Within HSE06 hybrid DFT, the (N_C–Va_Si) defect complex in 4H-SiC (4H polytype, charge -1, spin 1, on the hexagonal site of C and the quasi-cubic site of Si, about Cs symmetry, nucleus: C with 3 Si at 1.82 to 1.83 Å, 3.31 Å from the atom with the most spin) is found to have a smallest-magnitude principal component of the carbon-13 HFC tensor of 46.0 MHz, an intermediate-magnitude principal value of the ¹³C hyperfine tensor of 46.5 MHz, a ¹³C hyperfine principal value Azz (largest in magnitude) of 109 MHz and a core-polarization correction to the ¹³C Fermi-contact hyperfine coupling of -23.4 MHz.